La2MoO5 (P4/m)
functional: r2SCAN+U
mean atomic volume: 15 A^3/atom